Within r²SCAN+rVV10 shifted to the HSE06 gap, Ba2Sr4N3I3 in P-3m1 is found to have a refractive index extrapolated to infinite wavelength of 2.25, an electronic contribution to the dielectric constant of 5.05, a n at 589 nm of 2.40, a double refraction at long wavelengths of 0.049, a birefringence at a wavelength of 589 nm of 0.063 and an optical absorption edge at 1 μm⁻¹ (direct transitions only) of 2.74 eV. C22H24Cl2Cu2F2N4O12 in P-1, #2 was studied in r²SCAN+rVV10 shifted to the HSE06 gap, where its refractive index extrapolated to infinite wavelength equals 1.80, its electronic contribution to the dielectric constant equals 3.23, its n at 589 nm equals 1.86, its double refraction at long wavelengths equals 0.385, its birefringence at a wavelength of 589 nm equals 0.456 and its Abbe value equals 13. HfO12Rb2U3 in R-3m, #166 was studied in r²SCAN shifted to the HSE06 gap + spin-orbit coupling, where its refractive index extrapolated to infinite wavelength equals 1.93, its electronic contribution to the dielectric constant equals 3.74, its n at 589 nm equals 1.99, its double refraction at long wavelengths equals 0.004, its birefringence at a wavelength of 589 nm equals 0.016 and its Abbe value equals 22. Within r²SCAN shifted to the HSE06 gap + spin-orbit coupling, RaSbO2At in Cmcm is found to have a refractive index extrapolated to infinite wavelength of 2.15, an electronic contribution to the dielectric constant of 4.63, a n at 589 nm of 2.25, a double refraction at long wavelengths of 0.071, a birefringence at a wavelength of 589 nm of 0.067 and an Abbe value of 15. BaCeMoN4 in P21/m, #11 was studied in r²SCAN shifted to the HSE06 gap, where its refractive index extrapolated to infinite wavelength equals 2.60, its electronic contribution to the dielectric constant equals 6.74, its n at 589 nm equals 2.98, its double refraction at long wavelengths equals 0.317, its birefringence at a wavelength of 589 nm equals 0.575 and its optical absorption edge at 1 μm⁻¹ (direct transitions only) equals 2.29 eV. Within r²SCAN shifted to the HSE06 gap, As2O7SrZn in P21/c, #14 is found to have a refractive index extrapolated to infinite wavelength of 1.73, an electronic contribution to the dielectric constant of 3.00, a n at 589 nm of 1.75, a double refraction at long wavelengths of 0.027, a birefringence at a wavelength of 589 nm of 0.028 and an Abbe value of 52. Within r²SCAN+U shifted to the HSE06 gap, Ag2Co3F8 in C2/m, #12 is found to have a refractive index extrapolated to infinite wavelength of 1.60, an electronic contribution to the dielectric constant of 2.55, a n at 589 nm of 1.62, a double refraction at long wavelengths of 0.030, a birefringence at a wavelength of 589 nm of 0.032 and an Abbe value of 40. Within r²SCAN shifted to the HSE06 gap, Al2GaLi3O6 in C2/m, #12 is found to have a refractive index extrapolated to infinite wavelength of 1.72, an electronic contribution to the dielectric constant of 2.96, a n at 589 nm of 1.73, a double refraction at long wavelengths of 0.037, a birefringence at a wavelength of 589 nm of 0.039 and an Abbe value of 76. BaH2Cl4 in Fddd was studied in r²SCAN+rVV10 shifted to the HSE06 gap, where its refractive index extrapolated to infinite wavelength equals 1.68, its electronic contribution to the dielectric constant equals 2.83, its n at 589 nm equals 1.71, its double refraction at long wavelengths equals 0.141, its birefringence at a wavelength of 589 nm equals 0.151 and its Abbe value equals 44. CuLiO2Pu2Se2 in P-4m2, #115 was studied in r²SCAN shifted to the HSE06 gap, where its refractive index extrapolated to infinite wavelength equals 2.75, its electronic contribution to the dielectric constant equals 7.54, its n at 589 nm equals 4.07, its double refraction at long wavelengths equals 0.083, its birefringence at a wavelength of 589 nm equals 0.174 and its optical absorption edge at 1 μm⁻¹ (direct transitions only) equals 1.96 eV. Within r²SCAN shifted to the HSE06 gap, CsO6PuTa in Imma, #74 is found to have a refractive index extrapolated to infinite wavelength of 2.13, an electronic contribution to the dielectric constant of 4.55, a n at 589 nm of 2.24, a double refraction at long wavelengths of 0.028, a birefringence at a wavelength of 589 nm of 0.053 and an optical absorption edge at 1 μm⁻¹ (direct transitions only) of 2.64 eV. Within r²SCAN shifted to the HSE06 gap, Rb2Ga2O(PO4)2 in P-1 is found to have a refractive index extrapolated to infinite wavelength of 1.57, an electronic contribution to the dielectric constant of 2.46, a n at 589 nm of 1.58, a double refraction at long wavelengths of 0.020, a birefringence at a wavelength of 589 nm of 0.021 and an Abbe value of 69. Li4O6ScU in C2, #5 was studied in r²SCAN+U shifted to the HSE06 gap, where its refractive index extrapolated to infinite wavelength equals 1.92, its electronic contribution to the dielectric constant equals 3.69, its n at 589 nm equals 1.96, its double refraction at long wavelengths equals 0.108, its birefringence at a wavelength of 589 nm equals 0.117 and its Abbe value equals 37. Within r²SCAN shifted to the HSE06 gap + spin-orbit coupling, C6H8Cl2O4Pb2 in P21/c, #14 is found to have a refractive index extrapolated to infinite wavelength of 1.95, an electronic contribution to the dielectric constant of 3.82, a n at 589 nm of 2.01, a double refraction at long wavelengths of 0.163, a birefringence at a wavelength of 589 nm of 0.184 and an Abbe value of 23. Ga2CrPuO8 in Cmmm was studied in r²SCAN shifted to the HSE06 gap, where its refractive index extrapolated to infinite wavelength equals 2.48, its electronic contribution to the dielectric constant equals 6.16, its n at 589 nm equals 2.73, its double refraction at long wavelengths equals 0.450, its birefringence at a wavelength of 589 nm equals 0.577 and its optical absorption edge at 1 μm⁻¹ (direct transitions only) equals 2.24 eV. BaFeF4 in Cmc21 was studied in r²SCAN+U shifted to the HSE06 gap, where its refractive index extrapolated to infinite wavelength equals 1.56, its electronic contribution to the dielectric constant equals 2.42, its n at 589 nm equals 1.57, its double refraction at long wavelengths equals 0.021, its birefringence at a wavelength of 589 nm equals 0.023 and its Abbe value equals 69.